Calculated properties

GGA-PBEsol gives InAg<sub>2</sub>Sr<sub>2</sub>(100) surface (C2/c, monoclinic) (slab thickness = 10.3 Å) a density of states N(E) averaged over approximately E<sub>F</sub> ± 0.2 eV of 0.615 states/eV per atom.
PBEsol+D3(BJ) predicts that HgCd<sub>2</sub>S<sub>3</sub>(11-20) surface (P3m1, trigonal) (slab thickness = 4.1 Å) has an EA of 3.7 eV.